DFT results

Task: estimate the r²SCAN+rVV10 result for Er(Bi) in alpha-Bi₂Se₃.
Answer: distance from the Er atom to its nearest neighbour, Se (charge 0) 2.83 Å and displacement of the Er atom from the lattice site (charge 0) 0.14 Å